| Formula | Symmetry | Case | Method | Remark | Result |
|---|---|---|---|---|---|
| LuBiO2 | R-3m | at 600 K | r2SCAN | metallic, and in good metals electrons carry most of the heat; the lattice part leaves out scattering by electrons, so may be too high | lattice thermal conductivity (a) 3.4 W/(m K); lattice thermal conductivity (b) 3.4 W/(m K); lattice thermal conductivity (c) 3.2 W/(m K) |
| Sr2LaPtO6 | P21/c | at 300 K | r2SCAN | - | lattice thermal conductivity 2.3 W/(m K); isotopically pure lattice thermal conductivity 2.3 W/(m K); lattice thermal conductivity in 100 nm grains 1.8 W/(m K); lattice thermal diffusivity 0.99 mm²/s; isochoric heat capacity 2.35 MJ/(m³ K); heat capacity weighted anharmonic linewidth percent of frequency 3.6 |
| cooperite (PtS) | - | T = 300 K | r2SCAN | - | lattice thermal conductivity 75 W/(m K); isotopically pure lattice thermal conductivity 79 W/(m K); lattice thermal conductivity in 100 nm grains 27 W/(m K); lattice thermal diffusivity 39 mm²/s; isochoric heat capacity 1.92 MJ/(m³ K); heat capacity weighted anharmonic linewidth percent of frequency 0.21 |
| MnAlCr2Se6 | R3, no. 146 | T = 600 K | r2SCAN | metallic, and in good metals electrons carry most of the heat; the lattice part leaves out scattering by electrons, so may be too high | lattice thermal conductivity 2.3 W/(m K); isotopically pure lattice thermal conductivity 2.3 W/(m K); lattice thermal conductivity in 100 nm grains 1.9 W/(m K); lattice thermal diffusivity 1.2 mm²/s; isochoric heat capacity 1.99 MJ/(m³ K); heat capacity weighted anharmonic linewidth percent of frequency 3.7 |
| KMnPO3F3 | P21/c, no. 14 | T = 300 K | r²SCAN+U | - | lattice thermal conductivity (a) 1.6 W/(m K); lattice thermal conductivity (b) 0.69 W/(m K); lattice thermal conductivity (c) 1.8 W/(m K) |
| CaCuO2 | P4/mmm | at 600 K | r2SCAN | - | lattice thermal conductivity 4.9 W/(m K); isotopically pure lattice thermal conductivity 4.9 W/(m K); lattice thermal conductivity in 100 nm grains 4.3 W/(m K); lattice thermal diffusivity 1.4 mm²/s; isochoric heat capacity 3.39 MJ/(m³ K); heat capacity weighted anharmonic linewidth percent of frequency 7.0 |
| Ca3WO6 | R-3, no. 148 | T = 300 K | r2SCAN | - | lattice thermal conductivity (a) 6.7 W/(m K); lattice thermal conductivity (b) 6.7 W/(m K); lattice thermal conductivity (c) 6.2 W/(m K) |
| inverse spinel Mg2SnO4 | Imma, no. 74 | T = 300 K | r2SCAN | - | lattice thermal conductivity (a) 22 W/(m K); lattice thermal conductivity (b) 29 W/(m K); lattice thermal conductivity (c) 21 W/(m K) |
| CuWO3F2 | P21/m, no. 11 | T = 300 K | r2SCAN | - | lattice thermal conductivity (a) 4.6 W/(m K); lattice thermal conductivity (b) 2.5 W/(m K); lattice thermal conductivity (c) 4.6 W/(m K) |
| beta-TeO3 | - | T = 600 K | r2SCAN | - | lattice thermal conductivity 26 W/(m K); isotopically pure lattice thermal conductivity 27 W/(m K); lattice thermal conductivity in 100 nm grains 17 W/(m K); lattice thermal diffusivity 8.1 mm²/s; isochoric heat capacity 3.25 MJ/(m³ K); heat capacity weighted anharmonic linewidth percent of frequency 1.6 |
| RbCr3S3 | P63/m, no. 176 | T = 600 K | r2SCAN | - | lattice thermal conductivity 1.4 W/(m K); isotopically pure lattice thermal conductivity 1.5 W/(m K); lattice thermal conductivity in 100 nm grains 1.3 W/(m K); lattice thermal diffusivity 0.78 mm²/s; isochoric heat capacity 1.84 MJ/(m³ K); heat capacity weighted anharmonic linewidth percent of frequency 3.3 |
| Ba2CrTaO6 | P63/mmc, no. 194 | T = 300 K | r²SCAN+U | - | lattice thermal conductivity 5.8 W/(m K); isotopically pure lattice thermal conductivity 5.9 W/(m K); lattice thermal conductivity in 100 nm grains 3.8 W/(m K); lattice thermal diffusivity 2.4 mm²/s; isochoric heat capacity 2.46 MJ/(m³ K); heat capacity weighted anharmonic linewidth percent of frequency 1.3 |
| HgAs2O6 | P-31m | at 300 K | r2SCAN | - | lattice thermal conductivity (a) 11 W/(m K); lattice thermal conductivity (b) 11 W/(m K); lattice thermal conductivity (c) 3.8 W/(m K) |
| CaBiO(PO4) | P-1, no. 2 | T = 600 K | r2SCAN | - | lattice thermal conductivity 1.6 W/(m K); isotopically pure lattice thermal conductivity 1.6 W/(m K); lattice thermal conductivity in 100 nm grains 1.4 W/(m K); lattice thermal diffusivity 0.60 mm²/s; isochoric heat capacity 2.65 MJ/(m³ K); heat capacity weighted anharmonic linewidth percent of frequency 6.6 |
| chalcopyrite In0.5Ga0.5P | - | T = 300 K | r2SCAN | - | lattice thermal conductivity 41 W/(m K); isotopically pure lattice thermal conductivity 42 W/(m K); lattice thermal conductivity in 100 nm grains 11 W/(m K); lattice thermal diffusivity 26 mm²/s; isochoric heat capacity 1.61 MJ/(m³ K); heat capacity weighted anharmonic linewidth percent of frequency 0.28 |
| MgIn2F8 | C2/m, no. 12 | T = 300 K | r2SCAN | - | lattice thermal conductivity 4.6 W/(m K); isotopically pure lattice thermal conductivity 4.6 W/(m K); lattice thermal conductivity in 100 nm grains 3.6 W/(m K); lattice thermal diffusivity 1.6 mm²/s; isochoric heat capacity 2.81 MJ/(m³ K); heat capacity weighted anharmonic linewidth percent of frequency 3.6 |